Calculated properties

orthorhombic Ba3AlP3 (Cmce)
functional: r2SCAN+rVV10
theoretical minimum direct energy gap: 0.95 eV

ilmenite-type ZnMnO3
functional: r2SCAN+U
theoretical minimum direct energy gap: 2.13 eV

hexagonal CsCa(CO3)F (P-62m)
functional: r2SCAN
theoretical minimum direct energy gap: 5.20 eV

monoclinic Sr2MnWO6 (P21/c)
functional: r2SCAN+U
theoretical minimum direct energy gap: 2.27 eV
theoretical band gap including spin-orbit coupling: 2.20 eV

Th2O(PO4)2 (Cmce)
functional: r2SCAN
theoretical minimum direct energy gap: 5.76 eV
theoretical band gap including spin-orbit coupling: 5.66 eV

andradite (Ca3Fe2Si3O12)
functional: r2SCAN+U
theoretical minimum direct energy gap: 2.88 eV

orthorhombic KFe2S3 (Cmcm)
functional: r2SCAN
theoretical minimum direct energy gap: 1.41 eV

orthorhombic Ba2TaO3N (Cmcm)
functional: r2SCAN
theoretical minimum direct energy gap: 1.39 eV
theoretical band gap including spin-orbit coupling: 1.37 eV